Calculated properties

According to transition-state theory on r2SCAN+rVV10, the reaction C4H7O2* → C4H7O* + O* at a full inhibitor layer of butanoic acid (bound by nPrCOOH → C4H7O2* + ½ H2; 6.1 per nm²) on clean Cu(111) (1.48 nm² supercell) (remark: this method missed its lab check on layers' densities and losses; with estimated vibrations) has a log10 of the prefactor of the forward reaction in s⁻¹ (250 °C) of 13.2 and a log10 of the rate constant of the forward reaction in s⁻¹ (250 °C) of -7.7.